We ran LAK on r²SCAN geometries on an H on metal at interstitial H (charge -1) in amorphous InGaZnO4 (cooled at 270 K/ps) (remark: such values missed their lab check, which had only other elements; a learned potential made the glass; some sites aren't minima in HSE06; some sites include a lasting rearrangement of the glass; most sites probably have a lower form) and found that its size of the quadrupole coupling C_Q of ²H (mean over the 3 sites where it's bonded to 2 Zn) is 0.053 MHz.